Simulation summary

According to DD-RSH-CAM, ScKO2 in P6_3/mmc has an optical transition energy (median) of 12.03 eV.
At the LDA level, YSeS in Pmmm ((1+1) SL) shows an optical transition energy (median) of 4.554 eV.
According to r2SCAN, Hg2CuBS4 in I-4 has an optical transition energy (median) of 3.836 eV.
At the PBEsol level, SrCaTi2O6 in P4/mmm (2 + 2 superlattice) shows an optical transition energy (median) of 5.937 eV.
At the HSE06 level, Al2SSe2 in I4_1md shows an optical transition energy (median) of 7.435 eV.
At the HSE03 level, KLaF4 in P4/mmm shows an optical transition energy (median) of 15.26 eV.
At the r2SCAN level, BaHgO2 in R-3m shows an optical transition energy (median) of 7.013 eV.
At the CAM-B3LYP level, Al2SeSBrCl in Pm ((1+1) SL) shows an optical transition energy (median) of 11.69 eV.
According to PBEsol, cubic perovskite calcium titanate has an optical transition energy (median) of 5.962 eV.
According to HSE06, RbO in Cmce has an optical transition energy (median) of 12.39 eV.
At the r2SCAN level, chalcopyrite copper aluminum disulfide shows an optical transition energy (median) of 6.855 eV.
According to r2SCAN, scheelite-type yttrium tantalate has an optical transition energy (median) of 9.259 eV.
According to DD-RSH-CAM, HfZr2GeO8 in I-4 ((1+1) SL) has an optical transition energy (median) of 11.68 eV.
At the EV93 level, sodium niobate in P4mm shows an optical transition energy (median) of 5.687 eV.
At the DSH level, delafossite copper scandium oxide in R-3m shows an optical transition energy (median) of 8.827 eV.
At the PBEsol0 level, hafnium germanate in I4_1/a shows an optical transition energy (median) of 12.33 eV.
At the HSE06+D3(BJ) level, Sn2ZrHfS8 in P2_1/m ((2+2) SL) shows an optical transition energy (median) of 6.034 eV.
According to evGW@r2SCAN, SnGeSe4 in P2221 (2 + 2 superlattice) has an optical transition energy (median) of 6.101 eV.
According to r2SCAN+rVV10, Ga4Se4TeS in Imm2 ((1+1) SL) has an optical transition energy (median) of 5.560 eV.
At the r2SCAN level, potassium sodium niobate in P4mm ((2+2) SL) shows an optical transition energy (median) of 6.016 eV.
At the PBEsol level, BaPbTi2O6 in P4mm (1 + 1 superlattice) shows an optical transition energy (median) of 5.798 eV.
At the mBJ level, Rb3Cs3TeSe5 in P31m ((1+1) SL) shows an optical transition energy (median) of 7.136 eV.